Calculated properties

Task: estimate the r²SCAN+rVV10 result for a single Pd adatom on Ir(100) (remark: this method missed its lab check on barriers).
Answer: adatom migration barrier for hopping in the most favourable direction 0.876 eV and exchange-mechanism migration barrier of the adatom at the surface 1.411 eV

Task: estimate the ωB97M-V/SMD//B3LYP-D4 with no outer waters result for the aqueous conversion of [Mo(C2O4)(OH)2(H2O)2] (distorted octahedral, triplet, ligand bound by 2 carboxyl O) to [MoO(C2O4)(H2O)2] (square pyramidal, singlet, ligand bound by 2 carboxyl O) (balanced by liquid water; ligand, in any protonation state: oxalate) (remark: not checked against measurements).
Answer: ΔG⦵ at 25 °C -0.9 kJ mol⁻¹